DFT results

Crystal  Symmetry  Case  Theory  Closest chlorine–zinc distance, charge state +1 [Å]  Displacement of Cl from the lattice site in charge state +1 [Å]  Closest chlorine–zinc distance, charge state -1 [Å]  Displacement of Cl from the lattice site in charge state -1 [Å]
Zn4SeS3  P-43m, No. 215  Cl-on-Se substitution (Cl_Se), alloy with an ordered atomic arrangement  DD-RSH-CAM  2.52  0.00  2.29  0.78